DFT results

Task: estimate the ωB97M-V//r2SCAN+rVV10 result for the etch reaction ZrF4(s) + 4 C2H6(g) → Zr(C2H5)4(g) + 4 HF(g) of bulk solid phase of ZrF₄ in C2/c (remark: only r2SCAN+rVV10 has a lab check's verdict).
Answer: overall ΔE per removed atom 12.81 eV

Q: What does rev-vdW-DF2//r2SCAN+rVV10 give for the reaction Hf* + 4 F* + PMe3(g) → Hf vacancy + HfF4(PMe3)(g) at a top Hf atom (originally bonded to 6 F) on amorphous HfF₄ (a-HfF₄) (1.39 nm² cell) (remark: not checked against measurements; one site of one small amorphous model)?
A: The overall ΔE per removed atom is 1.38 eV.

Task: estimate the rev-vdW-DF2//r2SCAN+rVV10 result for the etch reaction MgCl2(s) + 2 C2H6(g) → Mg(C2H5)2(g) + 2 HCl(g) of bulk solid phase of MgCl₂ in R-3m (remark: only r2SCAN+rVV10 has a lab check's verdict).
Answer: overall ΔE per removed atom 7.12 eV

Task: estimate the ωB97M-V//r2SCAN+rVV10 result for the reaction Zn* + 2 Hacac(g) → Zn vacancy holding 2 H + Zn(acac)2(g) at a top Zn atom (originally bonded to 3 O) on pristine wurtzite ZnO(101̄0) (1.34 nm² cell) (remark: r2SCAN+rVV10 missed its lab check on which materials etch).
Answer: overall ΔE per removed atom -1.04 eV

Task: estimate the HSE06-D3(BJ)//r2SCAN+rVV10 result for the etch reaction InF3(s) + 3 Hacac(g) → In(acac)3(g) + 3 HF(g) of bulk solid phase of InF₃ in R-3c (remark: only r2SCAN+rVV10 has a lab check's verdict).
Answer: overall ΔE per removed atom 1.72 eV

Q: What does r2SCAN+rVV10 give for the etch reaction SrF2(s) + 2 CH4(g) → Sr(CH3)2(g) + 2 HF(g) of bulk solid phase of SrF₂ in Fm-3m?
A: The overall ΔE per removed atom is 10.29 eV.

Q: What does r2SCAN+rVV10 give for the reaction Zr* + 4 F* + 3 HCOOH(g) → Zr vacancy + ZrF(HCOO)3(g) + 3 HF(g) at a top Zr atom (originally bonded to already come out onto the surface, 6.4 Å from its site, and has 6 F) on m-ZrO₂(1̄11) fluorinated to 18.0 F per nm² (in a rebuilt form of the surface, 1.33 nm² cell) (remark: this method missed its lab check on which materials etch; the surface has many rebuilt forms, and lower ones may exist; the surface is metastable, as it has a lower form)?
A: The overall ΔE per removed atom is 3.02 eV.

Task: estimate the HSE06-D3(BJ)//r2SCAN+rVV10 result for the etch reaction CuCl2(s) + CH3CN(g) → CuCl2(CH3CN)(g) of bulk CuCl2 in C2/m (remark: only r2SCAN+rVV10 has a lab check's verdict).
Answer: overall ΔE per removed atom 1.13 eV

Task: estimate the rev-vdW-DF2//r2SCAN+rVV10 result for the reaction Zr* + 4 F* + SiI4(g) → Zr vacancy + ZrF3I(g) + SiFI3(g) at a top Zr atom (originally bonded to 6 F) on β-phase ZrF₄(100) (1.54 nm² cell) (remark: r2SCAN+rVV10 missed its lab check on which materials etch).
Answer: overall ΔE per removed atom 2.43 eV

Task: estimate the r2SCAN+rVV10 result for the reaction Ga* + 3 F* + 3 H2O(g) → Ga vacancy + Ga(OH)3(g) + 3 HF(g) at a top Ga atom (originally bonded to 3 F and 2 O) on fluorine-passivated β-Ga₂O₃(010) with 11.6 fluorine atoms per nm² (1.37 nm² cell) (remark: this method missed its lab check on which materials etch; the surface is metastable, as it has a lower form).
Answer: overall ΔE per removed atom 5.65 eV

Task: estimate the RPBE//r2SCAN+rVV10 result for the etch reaction 1/2 Cr2O3(s) + 3 Hacac(g) → Cr(acac)3(g) + 1.5 H2O(g) of bulk solid phase of Cr₂O₃ in R-3c (remark: only r2SCAN+rVV10 has a lab check's verdict).
Answer: overall ΔE per removed atom -0.52 eV

Q: What does RPBE//r2SCAN+rVV10 give for the reaction Zn* + 2 F* + pyridine(g) → Zn vacancy + ZnF2(py)(g) (py = pyridine) at a top Zn atom (originally bonded to 5 F) on ZnF₂(110) surface (1.65 nm² cell) (remark: not checked against measurements)?
A: The overall ΔE per removed atom is 1.06 eV.

Task: estimate the HSE06-D3(BJ)//r2SCAN+rVV10 result for the reaction Y* + 3 F* + 3 Al(CH3)3(g) → Y vacancy + Y(CH3)3(g) + 3 AlF(CH3)2(g) at a top Y atom (originally bonded to 8 F) on YF₃(010) surface (1.66 nm² cell) (remark: r2SCAN+rVV10 missed its lab check on which materials etch).
Answer: overall ΔE per removed atom 7.82 eV

Task: estimate the rev-vdW-DF2//r2SCAN+rVV10 result for the etch reaction NiCl2(s) + 2 HBr(g) → NiBr2(g) + 2 HCl(g) of bulk NiCl2 in R-3m (remark: only r2SCAN+rVV10 has a lab check's verdict).
Answer: overall ΔE per removed atom 1.71 eV

Q: What does ωB97M-V//r2SCAN+rVV10 give for the reaction Sn* + 4 F* + CH4(g) → Sn vacancy + SnF3(CH3)(g) + HF(g) at a top Sn atom (originally bonded to 5 O and 1 F) on fluorine-terminated rutile SnO₂(110) at 9.3 F nm⁻² (1.29 nm² cell) (remark: r2SCAN+rVV10 missed its lab check on which materials etch; sensitive to the slab's thickness)?
A: The overall ΔE per removed atom is 6.19 eV.

Task: estimate the HSE06-D3(BJ)//r2SCAN+rVV10 result for the etch reaction AgCl(s) + CH4(g) → Ag(CH3)(g) + HCl(g) of bulk AgCl in Fm-3m (remark: only r2SCAN+rVV10 has a lab check's verdict).
Answer: overall ΔE per removed atom 3.95 eV

Task: estimate the rev-vdW-DF2//r2SCAN+rVV10 result for the reaction Al* + 3 F* + H(Me2amd)(g) → Al vacancy + AlF2(Me2amd)(g) + HF(g) (Me2amd = N,N'-dimethylacetamidinate) at a top Al atom (originally bonded to 2 O and 2 F) on amorphous Al₂O₃ with 7.2 F/nm² (1.11 nm² cell) (remark: r2SCAN+rVV10 missed its lab check on which materials etch; one patch of a glass that a learned potential made; the surface is metastable, as it has a lower form).
Answer: overall ΔE per removed atom 2.40 eV

Q: What does HSE06-D3(BJ)//r2SCAN+rVV10 give for the reaction Al* + 3 F* + 2 NH3(g) → AlF3(NH3)2(g) at the added Al atom (originally bonded to 5 F) on α-AlF₃(011̄2) carrying one AlF₃ adspecies (1.92 nm² cell) (remark: not checked against measurements)?
A: The overall ΔE per removed atom is 0.48 eV.

Task: estimate the r2SCAN+rVV10 result for the etch reaction Ru(s) + 3 HCOOH(g) → Ru(HCOO)3(g) + 1.5 H2(g) of bulk Ru in P63/mmc.
Answer: overall ΔE per removed atom 2.31 eV

Q: What does rev-vdW-DF2//r2SCAN+rVV10 give for the reaction La* + 3 F* + HNMe2(g) → La vacancy + LaF2(NMe2)(g) + HF(g) at a top La atom (originally bonded to 9 F) on LaF3(0001) (1.33 nm² cell) (remark: r2SCAN+rVV10 missed its lab check on which materials etch)?
A: The overall ΔE per removed atom is 6.77 eV.

Task: estimate the rev-vdW-DF2//r2SCAN+rVV10 result for the reaction Ga* + 3 F* + 3 Sn(acac)2(g) → Ga vacancy + Ga(acac)3(g) + 3 SnF(acac)(g) at a top Ga atom (originally bonded to 5 F) on amorphous GaF₃ (a-GaF₃) (1.39 nm² cell) (remark: r2SCAN+rVV10 missed its lab check on which materials etch; one site of one small amorphous model).
Answer: overall ΔE per removed atom 0.77 eV

Task: estimate the RPBE//r2SCAN+rVV10 result for the reaction Hf* + 4 F* + HNMe2(g) → Hf vacancy + HfF3(NMe2)(g) + HF(g) at a top Hf atom (originally bonded to already come out onto the surface, 6.3 Å from its site, and has 6 F) on m-HfO₂(1̄11) fluorinated to 18.3 F per nm² (in a rebuilt form of the surface, 1.31 nm² cell) (remark: r2SCAN+rVV10 missed its lab check on which materials etch; the surface has many rebuilt forms, and lower ones may exist; the surface is metastable, as it has a lower form).
Answer: overall ΔE per removed atom 2.21 eV

Task: estimate the ωB97M-V//r2SCAN+rVV10 result for the reaction Cd* + 2 F* + 2 Al(CH3)3(g) → Cd vacancy + Cd(CH3)2(g) + 2 AlF(CH3)2(g) at a top Cd atom (originally bonded to 7 F) on CdF2(111) (1.50 nm² cell) (remark: r2SCAN+rVV10 missed its lab check on which materials etch).
Answer: overall ΔE per removed atom 1.86 eV

Task: estimate the r2SCAN+rVV10 result for the reaction Mo* + 4 CO(g) → Mo(CO)4(g) at the added Mo atom (originally bonded to 4 Mo) on Mo(110) carrying one adatom (1.75 nm² cell) (remark: not checked against measurements).
Answer: overall ΔE per removed atom -2.54 eV